DFT results

compound  space group  case  functional  remark  enthalpy of formation [eV atom⁻¹]
LuxTb1−xVO4 (x = 0.25)  I4_1/amd  chemically disordered alloy  DFT-r2SCAN  -  -3.3
AgxCu1−xAlO2 (x = 0.733)  R-3m  chemically disordered alloy  DFT-r2SCAN  -  -2.2
Ta1.5V0.5GaC  P63/mmc  random alloy  DFT-r2SCAN  -  -0.6
BaxSr1−xCu2O2 (x = 0.75)  I4_1/amd  chemically disordered alloy  DFT-r2SCAN  -  -1.5
monoclinic NbPt2Se3  P2_1/m  -  r²SCAN+rVV10  -  -0.5
In2NpBr4F2  C2/m  -  r²SCAN+rVV10  -  -1.8
NbVxP1−xO5 (x = 0.25)  Pnma  chemically disordered alloy  DFT-r2SCAN  -  -2.7
CuGa(Te1−xSx)2 (x = 0.896)  I-42d  chemically disordered alloy  r²SCAN+rVV10  -  -0.7
CdPtGeO5  C2/c  -  DFT-r2SCAN  -  -1.2
RbNa2TmF6  R3  -  DFT-r2SCAN  -  -3.6
V5SSe3  I4/m  random alloy  DFT-r2SCAN  The cell didn't keep the structure that is given, since the atoms of one kind of site moved 0.16 Å together, so its values are those of a distorted form  -0.9
thiospinel NiCo2S4  -  -  DFT-r2SCAN  -  -0.5
LaLuxRh1−xO3 (x = 0.75)  Pnma  chemically disordered alloy  DFT-r2SCAN  -  -3.4
Cu2HgSnTe0.4S3.6  I-42m  chemically disordered alloy  r²SCAN+rVV10  -  -0.4
Ir1−xPdx (x = 0.508)  Fm-3m  chemically disordered alloy  DFT-r2SCAN  -  0.1
Pa(PO4)F2  Pmmn  -  r²SCAN+rVV10  -  -3.3
ZrRu3C  Pm-3m  -  DFT-r2SCAN  -  -0.4
MgxZn1−xTe (x = 0.756)  F-43m  chemically disordered alloy  r²SCAN+rVV10  -  -0.9
tetragonal SrFeP  P4/nmm  -  r²SCAN+rVV10  -  -0.7
monoclinic Eu(NO3)(OH)2  P2_1  -  r²SCAN+rVV10  -  -1.5
BaGd2O4  Fd-3m  -  DFT-r2SCAN  -  -3.5
ScxY1−xVO4 (x = 0.875)  I4_1/amd  chemically disordered alloy  DFT-r2SCAN  -  -3.2
CdxMg1−xTe (x = 0.371)  F-43m  chemically disordered alloy  r²SCAN+rVV10  -  -0.8
monoclinic KCl5  Cm  -  r²SCAN+rVV10  -  -0.9